cubic Si (Fd3̄m), Se_Si at the (111) extrinsic stacking fault, q = 0, with respect to the same defect in the bulk by HSE06 on r²SCAN geometries (VASP) (remark: not checked against measurements) -> site energy (1.2 Å from the fault's middle, in cubic stacking) -0.094 eV, site energy (2.0 Å from the fault's middle, in hexagonal stacking) 0.054 eV, site energy (5.1 Å from the fault's middle, in cubic stacking) -0.118 eV
cubic Ge (Fd3̄m), Fe occupying an interstitial site at a (111) extrinsic fault, defect charge 0, most favorable bulk site taken as zero by r²SCAN (VASP) (remark: not checked against measurements; the reference site may not be converged) -> site energy (0.0 Å from the fault's middle, beside 6 Ge) 0.122 eV, site energy (0.5 Å from the fault's middle, beside 4 Ge) -0.021 eV, site energy (1.6 Å from the fault's middle, beside 6 Ge) 0.008 eV, site energy (3.3 Å from the fault's middle, beside 6 Ge) -0.135 eV, site energy (9.9 Å from the fault's middle, beside 6 Ge) 0.164 eV, site energy (11.2 Å from the fault's middle, beside 6 Ge) 0.196 eV
hexagonal SiC (P6₃mc), Ti_Si at the (4,1) SF on (0001), 4H structure, Zhdanov indices listed towards the silicon face, 0 charge state, its cubic site in the unfaulted crystal taken as zero by r²SCAN (VASP) (remark: not checked against measurements) -> site energy (0.3 Å from the fault's middle towards the cation face, in cubic stacking) 0.092 eV, site energy (2.2 Å from the fault's middle towards the anion face, in cubic stacking) 0.101 eV, site energy (2.8 Å from the fault's middle towards the cation face, in hexagonal stacking) 0.084 eV, site energy (4.7 Å from the fault's middle towards the anion face, in cubic stacking) 0.005 eV, site energy (10.4 Å from the fault's middle towards the cation face, in hexagonal stacking) 0.110 eV
cubic Ru (Fm3̄m), lithium replacing ruthenium at the intrinsic stacking fault on the (111) plane, relative to the bulk site by RPBE on rescaled r²SCAN geometries (VASP) (remark: not checked against measurements) -> site energy (1.1 Å from the fault's middle, in hexagonal stacking) 0.176 eV, site energy (3.2 Å from the fault's middle, in cubic stacking) 0.002 eV, site energy (5.4 Å from the fault's middle, in cubic stacking) -0.095 eV
cubic GaP (F4̄3m), Zr_Ga at the (110) APB, boundary with a lateral offset from the ideal structure, +1 charge state, energy at its bulk site set to zero by PBEsol on rescaled r²SCAN geometries (VASP) (remark: not checked against measurements; the reference site may not be converged) -> site energy (0.9 Å from the fault's middle, beside 3 P and 1 Ga) 0.341 eV, site energy (2.9 Å from the fault's middle, beside 4 P) -0.128 eV
cubic GaSb (F4̄3m), Sb_Ga at the (110) APB, q = 0, with respect to the same defect in the bulk by HSE06 on r²SCAN geometries (VASP) (remark: not checked against measurements; the reference site may not be converged) -> site energy (1.0 Å from the fault's middle, beside 1 Ga and 3 Sb) -0.204 eV, site energy (3.3 Å from the fault's middle, beside 4 Sb) -0.073 eV
cubic AlN (F4̄3m), germanium replacing aluminum at the intrinsic stacking fault on the (111) plane, charge state +1, relative to its bulk site on the lower-energy side of the polar fault by r²SCAN (VASP) (remark: not checked against measurements; uncertain by about 0.02 eV from the potential step across the fault) -> site energy (0.3 Å from the fault's middle towards the cation face, in hexagonal stacking) 0.308 eV, site energy (2.2 Å from the fault's middle towards the anion face, in hexagonal stacking) 0.470 eV, site energy (2.8 Å from the fault's middle towards the cation face, in cubic stacking) 0.088 eV, site energy (4.7 Å from the fault's middle towards the anion face, in cubic stacking) 0.511 eV, site energy (12.3 Å from the fault's middle towards the anion face, in cubic stacking) 0.514 eV
cubic InSb (F4̄3m), antimony replacing indium at the intrinsic stacking fault on the (111) plane, q = 0, with respect to the same defect in the bulk by PBEsol on rescaled r²SCAN geometries (VASP) (remark: not checked against measurements; the reference site may not be converged) -> site energy (0.5 Å from the fault's middle towards the cation face, in hexagonal stacking) -0.063 eV, site energy (3.3 Å from the fault's middle towards the anion face, in hexagonal stacking) -0.026 eV